{"formula": "the aqueous equilibrium [Ru(NH3)5(H2O)]³⁺ + NH3 ⇌ [Ru(NH3)6]³⁺ + H2O", "xc": "ωB97M-V/C-PCM//B3LYP-D4 with no outer waters", "remark": "the same calculation in ωB97M-V/SMD missed its lab check", "log10 of the binding constant at 25 °C": 7.6}
{"formula": "random wurtzite Al0.667In0.333N alloy", "xc": "r2SCAN", "lattice constant a [Å]": 3.248, "lattice constant c [Å]": 5.233, "mean Al-N bond length [Å]": 1.914, "mean In-N bond length [Å]": 2.133}
{"formula": "OH on the Al/Rh-terminated (110) surface of RhAl", "xc": "optB88-vdW//rev-vdW-DF2", "remark": "the same calculation in rev-vdW-DF2 missed its lab check", "formation energy (against H2O(g) and H2(g)) [eV]": -0.76}
{"formula": "Pt(001)/P4mm-PbTiO3(001)/Pt(001) junction in short circuit", "case": "9 cation planes thick, ending in PbO, fcc Pt strained to fit the film, abrupt single-domain model", "xc": "PBEsol on r²SCAN+rVV10 geometries", "remark": "the same calculation in HSE06 missed its lab check; the film is so thin that its interfaces distort its middle", "electron barrier (interface that the polarization points away from) [eV]": 1.04, "electron barrier (interface that the polarization points toward) [eV]": 0.80, "hole barrier (interface that the polarization points away from) [eV]": 0.63, "hole barrier (interface that the polarization points toward) [eV]": 0.87}
{"formula": "a free-standing (011) film of 8 cation layers cut from polar orthorhombic (Pca21) HfO2", "case": "polar axis c, at -1.5% biaxial strain, with 1 × (OH⁻ added on the positive face and H⁺ added on the negative face) per 36 Å² cell", "xc": "one-shot HSE06 on r²SCAN+rVV10 orbitals and geometries", "remark": "not checked against measurements; rough, as the bare film leaves this phase", "energy change from the bare film (per pair of charges put on the faces, taking up H2O, negative if favorable) [eV]": -0.757}
{"formula": "Hf0.5Zr0.5O2:Si (Pca2₁, Si on 3.12% of cation sites)", "case": "stress-free, one quasi-random Zr16Hf15SiO64 cell", "xc": "PBEsol", "mean static permittivity (at fixed strain)": 24.3, "static permittivity along the long axis a (at fixed strain)": 21.4, "static permittivity along b (at fixed strain)": 26.2, "static permittivity along the polar axis c (at fixed strain)": 25.3}
{"formula": "Si(100)-(2×1):H with one H per dimer atom", "case": "(1-ethyl-1,4-cyclohexadiene)(ethylbenzene)ruthenium adsorbed, 1.18 nm² cell, gas at 10 Pa", "xc": "transition-state theory on r²SCAN+rVV10", "remark": "not checked against measurements", "log10 of the equilibrium fractional coverage by the intact molecule, ignoring reactions (250 °C)": -9.1}
{"formula": "amorphous In-Ga-Zn oxide (In:Ga:Zn = 1:1:2)", "case": "O atom (bonded to 1 In and 3 Zn; 3.13 Å from the defect) at an O vacancy holding one H (charge +1; as H on metal; the missing O was bonded to 1 In, 1 Ga and 2 Zn; nearest metals Zn at 1.9 Å, Zn at 1.9 Å, In at 2.3 Å, Ga at 2.9 Å and Ga at 3.6 Å)", "xc": "HSE06 on r²SCAN geometries", "remark": "such values missed their lab check; a learned potential made the glass", "quadrupole coupling C_Q of ¹⁷O [MHz]": 2.30}
{"formula": "clean (0001) surface of ruthenium", "case": "Si atom (in SiH; bonded to H, and to 3 Ru of the surface) of the adsorbed product of the step SiH3* → SiH2* + H* (earlier: SiH4 dissociates at its bond to H), coverage 0.99 per nm²", "xc": "r²SCAN on r²SCAN+rVV10 geometries", "remark": "the product may have lower forms", "Bader charge of Si (ground state) [e]": 1.26, "Bader charge of Si (with the core hole, counting its charge) [e]": 0.20, "adsorbate's gain of Bader electrons with the core hole (which overstates the charge transfer)": 1.72}
{"formula": "surface reaction CpAl(N(CH3)2)2(ads) → CpAl(N(CH3)2)(ads) + N(CH3)2(ads) on Al/Ir-terminated IrAl(110)", "xc": "harmonic transition-state theory on r²SCAN+rVV10//rev-vdW-DF2", "remark": "the same calculation in rev-vdW-DF2 missed its lab check on barriers", "log10 of the forward rate constant in s⁻¹ (200 °C)": 1.1, "log10 of the forward rate constant in s⁻¹ (300 °C)": 3.3, "log10 of the forward rate constant in s⁻¹ (400 °C)": 4.8, "log10 of the backward rate constant in s⁻¹ (300 °C, per site at unit coverages)": 3.1, "log10 of the reaction probability per collision from the gas (300 °C)": 0.0}
{"formula": "zinc(II) oxide", "case": "C hopping between interstitial positions, path: the lowest for long-range travel within one plane, charge +2", "xc": "HSE06", "remark": "a rival form or path lies close; not checked against measurements", "migration volume (positive if pressure raises the barrier) [Å³]": -2.6, "slope of the migration barrier with tensile biaxial strain in the (001) plane [meV/%]": 69, "slope of the migration barrier with tensile strain under uniaxial stress along [100] (minimum over orientations) [meV/%]": -15, "slope of the migration barrier with tensile strain under uniaxial stress along [100] (maximum over orientations) [meV/%]": 76}
{"formula": "Mo(110) with an ordered (2×1) O adlayer in triply coordinated sites at θ = 1/2", "case": "reaction H2O → OH* + H* (dissociative adsorption), 1.12 nm² cell", "xc": "r²SCAN+rVV10", "remark": "not checked against measurements", "adsorption energy before reaction (negative if bound) [eV]": -0.78, "reaction energy (from the separated reactants to the product) [eV]": -1.02, "reaction energy (from the separated reactants to the product, at the best site found) [eV]": -1.78}